DFT results

Compound  Symmetry  Case  Functional  Remark  Result
AlSe  -  sheet  r²SCAN  -  nearest-neighbor distance averaged over all atoms 2.452 Å; vertical height h between the lowest and highest atoms 5.447 Å; a-axis lattice constant 3.767 Å; lattice parameter b 22.18 Å; Se–neighbour distance averaged over the 3 closest atoms 2.457 Å
RbNaSe  No. 129  -  HSE  -  calculated widest DOS gap near the Fermi level E_F 2.921 eV; calculated gap between the highest occupied and lowest unoccupied levels 2.921 eV
CoNi2Zn  No. 166  (11-20) surface plane, 3.8-Å-thick slab  HSE  doubtful: it includes the strain energy of another functional's geometry  surface formation energy 1.33 J m⁻²
Nb6Cr7  No. 166  -  HSE  -  calculated bandgap 0.00 eV
RbCdInCl6  No. 149  (11-20) surface plane, 10.0-Å-thick slab  r²SCAN  -  surface formation energy 0.21 J m⁻²
Co2Pt3  I4/mmm  (110) surface, 3.8 Å film  r²SCAN  -  net magnetization 1.18 μB/atom
Mg2Zn5O7  No. 12  gallium dopant on a zinc site (Ga_Zn) (site 1 of 3), 1/15 substitution  r2SCAN+D3(BJ)-ATM  doubtful  substitution energy 1.08 eV
Ta2Sn3Se10  No. 164  neutral interstitial lithium (Li_i), 45-atom supercell, referenced to the pure elements  r2SCAN+D3(BJ)-ATM  -  E_f -1.57 eV